The Zn-Y pair (Zn_Al–Y_Al) in wurtzite aluminium nitride (net charge +1, spin quantum number 1, approx. C1 local symmetry) was studied in DD-PBE0 on HSE06 geometries, where its total spin population on the Al atoms equals 0.00 electrons, its total spin population on the N atoms equals 1.89 electrons, its total spin population on the Y atoms equals 0.04 electrons and its total spin population on the Zn atoms equals 0.07 electrons.
interstitial H near the interface of SiO2 on Si0.5Ge0.5(001) strained to Si (0.4 Å into the amorphous SiO2 from interface 2, bonded to 1 Si at charge +1, bonded to 1 Si at charge -1) was studied in HSE06 (remark: one site in one model; its rebonding leaves an atom further out short of a bond; this method missed its lab check), where its thermodynamic charge transition level ε(0/-1) referenced to the Si₀.₅Ge₀.₅ valence band maximum equals 0.41 eV, its E_CBM(Si₀.₅Ge₀.₅) − ε(0/-1) equals 0.33 eV, its thermodynamic charge-state transition energy (0/-1) measured from the valence band top of amorphous SiO₂ equals 5.06 eV and its trap depth below the conduction band of amorphous SiO₂, 0/-1 transition equals 2.41 eV.
Within HSE06, F on N's site with added H near the interface of Al2O3 on GaN(0001) (interface 1 (Al₂O₃ on Ga-polar GaN(0001)), 0.4 Å into the GaN) (remark: one site in one model; not checked against measurements) is found to have a reaction energy ΔE of passivation by atom exchange with H₂ molecules, for a Fermi level in the middle of the GaN band gap (ΔE < 0 if exothermic) of 0.31 eV.
Within binary-encounter-Bethe (BEB) theory on Hartree-Fock orbitals with an ωB97M-V threshold, gaseous AlH(OH) (name: hydrido(hydroxo)aluminium) (remark: this method missed its lab check) is found to have a maximum of the total ionization cross section σ_ion(E) for electron collisions of 5.43 Å².
Within HSE06 on r2SCAN geometries, an O atom (bonded to 1 In, 1 Ga and 1 Zn at 1.83 to 2.06 Å) in amorphous In-Ga-Zn-O (In:Ga:Zn = 1:3:2) (no defects, quench #6) (remark: such values missed their lab check; a learned potential made the glass) is found to have a ¹⁷O quadrupole coupling constant (C_Q) of 6.26 MHz.
Within r2SCAN, the vacancy-Zr pair (V_O–Zr_La) in hexagonal lanthanum(III) oxide (q = +1, O site (6 × La, 2.73 Å)) is found to have a net Bader charge of one lanthanum atom located 4.2 Å from the centre of the defect of 2.10 e, a net Bader charge of one oxygen atom located 4.2 Å from the centre of the defect of -1.37 e, a net Bader charge of one lanthanum atom located 4.3 Å from the centre of the defect of 1.97 e, a net Bader charge of one oxygen atom located 4.3 Å from the centre of the defect of -1.38 e and a net Bader charge of one lanthanum atom located 4.9 Å from the centre of the defect of 2.09 e.
Si3N4 [P31c] (α-Si3N4-type structure, in tension along [10-10], other stresses relaxed) was studied in PBEsol (remark: not checked against measurements), where its ε_eng at peak tensile stress equals 18.3 %.
Ti on Si's site next to a vacancy of C in 4H-SiC [P63mc] (in its lowest form at each charge) was studied in HSE06 (remark: not checked against measurements), where its (+2/+1) charge transition level above the VBM at -1.5% hydrostatic volume change equals 0.850 eV, its (+2/+1) charge transition level above the VBM at +1.5% hydrostatic volume change equals 0.877 eV, its CTL (+2/+1) referenced to the valence band edge, -2% in-plane biaxial strain on (001) equals 0.636 eV, its CTL (+2/+1) referenced to the valence band edge, +2% in-plane biaxial strain on (001) equals 0.887 eV, its thermodynamic transition level (+2/+1) relative to the valence band maximum, uniaxial stress along [100] giving -1% strain, energetically preferred orientation equals 0.757 eV and its thermodynamic transition level (+2/+1) relative to the valence band maximum, uniaxial stress along [100] giving +1% strain, energetically preferred orientation equals 0.848 eV.